1. amorphous InGaZnO4 (cooled at 270 K/ps), O atom (bonded to 2 In, 1 Ga and 1 Zn; 2.88 Å from the defect) at an O vacancy holding one H (charge -1; as H on metal; the missing O was bonded to 2 In and 2 Zn; nearest metals Zn at 1.8 Å, In at 2.1 Å, Zn at 2.1 Å, In at 2.4 Å and Ga at 3.3 Å): r2SCAN (remark: such values missed their lab check; a learned potential made the glass; it may ionize in a larger cell; metals trap two of the electrons, and in HSE06 such forms are almost never as stable as charge +1) ¹⁷O C_Q -2.43 MHz, EFG tensor asymmetry 0.51